Computed values

compound	space group	system	theory	remark	result
CaSn	Cmcm	(010) surface, 11.3 Å film	GGA-PBEsol	-	electronic DOS in a window of about ±0.2 eV centered on the Fermi energy 0.475 states/eV per atom
(11-20)-oriented Ni4InSb surface	P-6m2	4.2 Å thick layer	LDA	-	electronic DOS in a window of about ±0.2 eV centered on the Fermi energy 1.067 states/eV per atom
CuSc	Cmcm	(010) surface, 4.9 Å film	GGA-PBE	-	electronic DOS in a window of about ±0.2 eV centered on the Fermi energy 1.139 states/eV per atom
WSi2	-	(001)-cut slab, ~12 Å thick, outermost Si replaced by Ge	RPBE	-	electronic DOS in a window of about ±0.2 eV centered on the Fermi energy 0.604 states/eV per atom
Pt2SSeTe2	P3m1	-	GGA-PBEsol	-	electronic DOS in a window of about ±0.2 eV centered on the Fermi energy 0.296 states/eV per atom; G_VRH 42.04 GPa; polycrystalline Young's modulus (Hill) 105.7 GPa; C11 181.8 GPa; C12 63.46 GPa; C13 44.56 GPa
(010)-oriented PtNiGe2 surface	Pmc2_1	6.0 Å thick layer	GGA-PBEsol	-	electronic DOS in a window of about ±0.2 eV centered on the Fermi energy 0.632 states/eV per atom
CaBi2	-	(001)-cut slab, ~9 Å thick, outermost Ca replaced by Ba	vdW-DF-cx	doubtful	electronic DOS in a window of about ±0.2 eV centered on the Fermi energy 0.447 states/eV per atom
CuInTe2	C2/m	-	GGA-PBE	-	electronic DOS in a window of about ±0.2 eV centered on the Fermi energy 0.667 states/eV per atom; average vF 5.664 10⁵ m/s